Computed values

1. reduced-density amorphous InGaZnO4 (ρ = 4.75 g cm⁻³), O atom (bonded to 2 In and 1 Zn at 1.93 to 2.18 Å), pristine structure from quench run 3: DFT (r2SCAN) (remark: such values missed their lab check; a learned potential made the glass; the sign means little, as η is near 1) C_Q (e²qQ/h) of ¹⁷O -4.19 MHz, EFG tensor asymmetry 0.99